Mo substituting for Si at the coincidence interface of tetragonal MoSi2(110) with TiN(001), one antisite atom per 1.06 nm², matched at 6:12 surface cells, rotated by 1.7°, TiN strained by 2.7% and -3.8% by r²SCAN (remark: not checked against measurements; an idealized interface, with no sites tried inside the TiN) -> free-surface segregation energy from a substitutional site in bulk MoSi2 (negative if bound) (antisite atom on the MoSi2 fracture surface) -2.99 eV
S substituting for Si at the coincidence interface of tetragonal MoSi2(110) with Ru(0001), one solute atom per 1.24 nm², matched at 7:19 surface cells, rotated by 4.2°, Ru strained by 1.6% and 1.3% by r²SCAN (remark: not checked against measurements; an idealized interface, with no sites tried inside the Ru; the conductor would break within itself first) -> free-surface segregation energy from a substitutional site in bulk MoSi2 (negative if bound) (solute on the MoSi2 fracture surface) -2.79 eV
Si substituting for Mo at the coincidence interface of tetragonal MoSi2(110) with Ta-terminated WC-type TaN(0001), one antisite atom per 0.71 nm², matched at 4:9 surface cells, rotated by 0.1°, TaN strained by 2.8% and 2.5% by r²SCAN (remark: not checked against measurements; an idealized interface, with no sites tried inside the TaN; the host has moments that may be an artifact; the conductor would break within itself first) -> free-surface segregation energy from a substitutional site in bulk MoSi2 (negative if bound) (antisite atom on the MoSi2 fracture surface) -4.60 eV
Cl substituting for Si at the coincidence interface of tetragonal MoSi2(110) with Si-terminated 3C-SiC(111), one solute atom per 0.71 nm², matched at 4:9 surface cells, rotated by 0.1°, SiC strained by -2% and -2.3% by r²SCAN (remark: not checked against measurements; an idealized interface, with no sites tried inside the SiC; includes a transfer of charge that parted faces wouldn't have) -> free-surface segregation energy from a substitutional site in bulk MoSi2 (negative if bound) (solute on the SiC fracture surface) -5.93 eV
Si substituting for Mo at the coincidence interface of tetragonal MoSi2(110) with Ti(0001), one antisite atom in 0.71 nm², cells matched 4:9 at the surfaces, in-plane twist 0.1°, Ti strains 2.8% and 2.5% by r²SCAN (remark: not checked against measurements; an idealized interface, with no sites tried inside the Ti; a lower, rearranged form isn't counted; the conductor would break within itself first) -> free-surface segregation energy from a substitutional site in bulk MoSi2 (negative if bound) (antisite atom on the Ti fracture surface) -4.69 eV
Si substituting for Mo at the coincidence interface of tetragonal MoSi2(110) with β-Si3N4(0001), Si3N4 strained 3.1% and 2.8% to fit a 3:1 surface-cell match at 29.9°, antisite density one per 0.53 nm² by r²SCAN (remark: not checked against measurements; an idealized interface, with no sites tried inside the Si3N4; the two sides sheared, so it depends on the coverage; the fracture surfaces are metastable) -> free-surface segregation energy from a substitutional site in bulk MoSi2 (negative if bound) (antisite atom on the MoSi2 fracture surface) -4.49 eV